TaMnCoAl (#216) / HSE / calculated Eg 1.5 eV
BaCaPb(100) surface (#129), thickness t = 10.5 Å / LDA / surface energy per unit area 0.6 J m-2